Crystal; Space group; Functional; Result
Ag-Al compound Ag₇Al₃; No. 12; r²SCAN; heat of formation -0.03 eV per atom
GdYFe₂O₆ (gadolinium yttrium iron oxide); No. 26; HSE; calculated electronic band gap 3.63 eV
Sc-Ni-Zn compound ScNi₄Zn; No. 216; r²SCAN; "elastic shear modulus 75 GPa; Young's modulus (Y) 197 GPa"
B6 C3 Nb7(1 0 1); No. 65; r²SCAN; E_vac − EF 3.95 eV